First-principles data

fluorinated rutile SnO2(110), with 9.3 F per nm², ligand transfer F* + SiHCl(CH3)2 → Cl* + SiHF(CH3)2, which hands Cl to a top Sn atom (originally bonded to 5 O and 1 F), 1.29 nm² cell
functional: r2SCAN+rVV10
remark: this method missed its lab check on barriers; a lower path may exist; sensitive to the slab's thickness
E(TS) − E(adsorbed state): 1.09 eV
apparent activation barrier relative to the separated reactants: 0.60 eV
reverse barrier height referenced to the adsorbed products: 1.77 eV
effective barrier including desorption, defined as the largest rise from any state to a later state: 1.09 eV

(0001) surface of AlN with 3/4 of the first-layer aluminum atoms bonded to OH and 1/4 to H₂O, etch step *Al + *OH + HCl(g) + H2O(g) → *Al-Cl + H2O(g) + H2O(g) (HCl turning OH into H2O, with H2O as the proton's relay), 1.00 nm² slab model
functional: RPBE//r2SCAN+rVV10
remark: not checked against measurements; a higher saddle may lie on the way; a lower path may exist; other bonds change too; the polar slab has an unscreened field; the saddle covers only a later part of the step; the surface is metastable, as it has a lower form
forward barrier from the starting geometry of the path: 0.94 eV
transition state energy E_TS referenced to the free reactants: 0.42 eV

Si(110), with one H on each top Si atom, etch step (*Si)(*SiH)Si(OH)2 + H2O(g) + NH3(g) → (*Si)Si(OH)3 + *SiH2 + NH3(g) (H2O breaking the Si-Si chain bond, with NH3 as the proton's relay; once the site has reacted with 1 H2O), 1.25 nm² cell
functional: r2SCAN+rVV10
remark: this method missed its lab check on barriers; a higher saddle may lie on the way; other bonds change too; the saddle covers only a later part of the step
barrier height referenced to an intermediate: 1.61 eV
transition state energy E_TS referenced to the free reactants: 0.40 eV

hydroxylated anatase-phase TiO₂ (001), terminal OH site density 4.7 per nm², reaction O-Ti(OtBu)3* + H2O → O-Ti(OH)(OtBu)2* + tBuOH (co-reactant's ligand exchange; following O-H* + Ti(OtBu)4 → O-Ti(OtBu)3* + tBuOH; the grafted Ti is bonded to one O and one OH of the surface), lateral cell area of 1.28 nm²
functional: r2SCAN+rVV10
remark: this method missed its lab check on barriers
barrier height referenced to the adsorbed state: 0.42 eV
relative energy of the transition state (zero = separated reactants): -0.24 eV
E_b,rev referenced to the adsorbed products: 0.01 eV

clean GaN(0001̄) with a 2×2 Ga-adatom reconstruction, reaction SiH2Cl2(g) → SiH2Cl* + Cl* (dissociative adsorption; SiH2Cl goes to the N rest atom and Cl to the Ga adatom) at an adatom and the nearest rest atom (bare Ga and bare N), lateral cell area of 1.05 nm²
functional: r2SCAN+rVV10
remark: this method missed its lab check on barriers; no saddle was found; the barrier from the intact adsorbed state is unknown
forward barrier from the beginning of the reaction path: 0.00 eV

α-cristobalite SiO2(101) with 4.9 single silanols per nm², reaction O-SnBr3* + NH3 → O-SnBr2(NH2)* + HBr (co-reactant's ligand exchange; following O-H* + SnBr4 → O-SnBr3* + HBr; the grafted Sn is bonded to one O of the surface), 1.63 nm² cell
functional: HSE06-D3(BJ)//r2SCAN+rVV10 with a CCSD(T) cluster correction
remark: r2SCAN+rVV10 missed its lab check on barriers
E_act (adsorbed reactants → TS): 1.60 eV
transition state energy E_TS referenced to the non-interacting reactants: 0.43 eV
reverse activation barrier E_a,r with respect to the adsorbed products: 0.10 eV
overall barrier for reaction and desorption, taken as the largest uphill energy difference from any earlier to any later state: 1.87 eV

hydroxylated monoclinic ZrO₂(1̄11) with 2.3 terminal OH, 2.3 bridging OH and 2.3 H₂O per nm², reaction O-H* + SiH3(NiPr2) → O-SiH3* + HNiPr2 (first ligand exchange), lateral cell area of 1.33 nm²
functional: HSE06-D3(BJ)//r2SCAN+rVV10
remark: r2SCAN+rVV10 missed its lab check on barriers; other bonds change too
barrier height referenced to the adsorbed state: 0.12 eV
relative energy of the transition state (zero = separated reactants): -1.29 eV
E_b,rev referenced to the adsorbed products: 0.43 eV

a-Nb₂O₅, reaction Nb-O + HF → Nb-F + H-O of one molecule with one Nb-O bond, one representative bond, d(Nb–O) = 1.9 Å, forming ∠Nb–O–Nb = 106° and 131°, attacked Nb bound to 6 O, leaving O to 3 Nb
functional: r2SCAN+rVV10
remark: barely checked against measurements; a learned potential made the glass; other bonds change too; probably about 0.2 eV too low, to judge by coupled cluster on molecules; the search is unsure in glasses with a metal; includes the molecule's move from another atom, where it may react more easily; the attacked bond doesn't fully break
E_TS − E(lowest state of the molecule beside the bond): 0.61 eV

hydroxylated beta-Ga₂O₃ (010) surface with 5.8 terminal and 5.8 bridging OH groups per square nanometre, reaction O-ZnMe* + H2O → O-Zn(OH)* + CH4 (co-reactant's ligand exchange; following O-H* + ZnMe2 → O-ZnMe* + CH4; the grafted Zn is bonded to one O and two OH of the surface), lateral cell area of 1.37 nm²
functional: HSE06-D3(BJ)//r2SCAN+rVV10
remark: r2SCAN+rVV10 missed its lab check on barriers
barrier height referenced to the adsorbed state: 1.18 eV
relative energy of the transition state (zero = separated reactants): 0.41 eV
E_b,rev referenced to the adsorbed products: 0.52 eV

H-covered Ge(111), reaction GeH4(g) + H* → GeH3* + H2(g) (exchange with a surface group; the molecule's Ge atom gives one of its own H atoms to the leaving group, and takes the surface's) at a surface Ge atom, 1.25 nm² cell
functional: RPBE//r2SCAN+rVV10
remark: not checked against measurements
barrier height referenced to the adsorbed state: 2.01 eV
relative energy of the transition state (zero = separated reactants): 2.08 eV
E_b,rev referenced to the adsorbed products: 2.27 eV
energetic span of the reaction path, desorption included (largest rise from any state to a later one): 2.08 eV

amorphous HfSiO4, reaction Si-O + HCl → Si-Cl + H-O of one molecule with one Si-O bond, mean over 2 typical bonds
functional: PBE0-D3(BJ) on r2SCAN+rVV10 geometries
remark: barely checked against measurements; a learned potential made the glass; probably about 0.2 eV too low, to judge by coupled cluster on molecules; the search is unsure in glasses with a metal; many such bonds gave no path; the molecule may have easier ways to react; at some sites the attacked bond doesn't fully break; at some sites it includes the molecule's move from another atom, where it may react more easily
E_TS − E(lowest state of the molecule beside the bond): 1.30 eV

clean NiO(100), ligand transfer O* + SF4 → O-SF3* + F*, which hands F to a top Ni atom (originally bonded to 5 O), A = 1.38 nm² per surface cell
functional: HSE06-D3(BJ)//r2SCAN+rVV10
remark: not checked against measurements; a lower path may exist
E(TS) − E(adsorbed state): 0.61 eV
apparent activation barrier relative to the separated reactants: -0.23 eV
backward reaction barrier: 0.27 eV
overall energy barrier (largest energy rise from any state to any later state): 0.61 eV

amorphous Si₃N₄ substrate covered with NH₂ at 4.3 per nm² and NH at 4.3 per nm², etch step (*N)2Si(OH)2 + H2O(g) + H2O(g) → (*N)Si(OH)3 + *NH + H2O(g) (H2O breaking the Si-N back bond, with a second H2O as the proton's relay; once the site has reacted with 1 H2O), Si site with initial bond lengths Si-O 1.63, 1.66 Å and Si-N 1.75, 1.79 Å, breaking the 1.75 Å bond, 1.16 nm² cell
functional: HSE06-D3(BJ)//r2SCAN+rVV10
remark: r2SCAN+rVV10 missed its lab check on barriers; its edge-sharing tetrahedra may be unusually reactive; one patch of a glass that a learned potential made; one site of one small amorphous model; the surface is metastable, as it has a lower form
E_act (adsorbed reactants → TS): 2.06 eV
transition state energy E_TS referenced to the free reactants: 0.82 eV
reverse activation barrier with respect to the adsorbed final state: 0.71 eV

otherwise bare InN(112̄0), reaction H2(g) + Cl* → H* + HCl(g) (exchange with a surface group; the molecule's H atom bonds to the surface group's Cl atom, and the rest of the molecule stays on the surface) at a surface In atom, neighbouring N capped by H, 1.40 nm² simulation cell
functional: r2SCAN+rVV10
remark: not checked against measurements; the saddle covers only part of the step
barrier height referenced to the adsorbed state: 0.75 eV
relative energy of the transition state (zero = separated reactants): 0.61 eV
energetic span of the reaction path, desorption included (largest rise from any state to a later one): 1.43 eV

hydroxylated α-Al₂O₃(0001) with 15.3 bridging OH/nm², reaction O-H* + Ga2Cl6 → O-Ga2Cl5* + HCl (first ligand exchange), lateral cell area of 1.37 nm²
functional: RPBE//r2SCAN+rVV10
remark: r2SCAN+rVV10 missed its lab check on barriers; a barrierless path may exist; a higher saddle may lie on the way
barrier height referenced to the adsorbed state: 1.13 eV
relative energy of the transition state (zero = separated reactants): 0.67 eV

otherwise clean GaP(110), reaction PH3(g) + Cl* → PH2* + HCl(g) (exchange with a surface group; the molecule's H atom bonds to the surface group's Cl atom, and the rest of the molecule stays on the surface) at a surface Ga atom, a neighbouring P bears H, 1.25 nm² cell
functional: RPBE//r2SCAN+rVV10
remark: not checked against measurements; the barrier may be largely the molecule's release from another site; the saddle may be that of another motion
E_act (adsorbed reactants → TS): 1.43 eV
transition state energy E_TS referenced to the non-interacting reactants: 1.00 eV
reverse activation barrier E_a,r with respect to the adsorbed products: 0.00 eV
overall barrier for reaction and desorption, taken as the largest uphill energy difference from any earlier to any later state: 1.43 eV